Crystal  System  Functional  Remark  Result
vitreous MgSiO<sub>3</sub>  reaction Si-O + HBr → Si-Br + H-O of one molecule with one Si-O bond, at one 1.64 Å bond of the attacked SiO4 unit, selected for low transition-state energy, the leaving O bound to 2 Si and 1 Mg at 124° and 130° from the bond  r2SCAN on r2SCAN+rVV10 geometries  the same calculation in r2SCAN+rVV10 missed its lab check on reaction energies; a learned potential made the glass; other bonds change too; the search is unsure in glasses with a metal  Δ<sub>r</sub>E relative to the infinitely separated molecule and glass, negative if exoergic 2.21 eV
gas-phase formation of GeCl<sub>2</sub>I<sub>2</sub> and HCl from GeCl<sub>3</sub>I and HI by protonolysis  -  transition-state theory with Eckart tunneling on PW6B95-D3(BJ)//ωB97X-D3(BJ)  the same calculation in ωB97M-V missed its lab check on rates  log10 of the high-pressure-limit rate constant (cm³ molecule⁻¹ s⁻¹) at 100 °C -31.2; log10 of the high-pressure-limit rate constant (cm³ molecule⁻¹ s⁻¹) at 200 °C -27.4; log10 of the high-pressure-limit rate constant (cm³ molecule⁻¹ s⁻¹) at 300 °C -24.9; log10 of the high-pressure-limit rate constant (cm³ molecule⁻¹ s⁻¹) at 400 °C -23.1